First-principles data

At the ωB97X-D3(BJ) level, gas-phase ligand exchange between ScBr3 and SiCl(CH3)3 to form ScBr2Cl and SiBr(CH3)3 shows a r(Sc–Cl) for the bond formed in the first product of 2.26 Å, a Mayer bond order (MBO) of the newly formed Sc–Cl bond in the first product of 1.11, a q_Sc (Hirshfeld, product 1) of 0.63 e, a r(Si–Br) for the bond formed in the second product of 2.24 Å, a Mayer bond order between the newly bonded Si and Br atoms in the second product of 1.06 and a Hirshfeld charge on Si in the second product of 0.37 e.